crystal  space group  functional  remark  E_mix (ref. Bi2ScFeO6 and Sb2ScFeO6, both R3) [meV per atom]
BiSbScFeO6  R3  WC  doubtful: it includes the strain energy of another functional's geometry  -0.703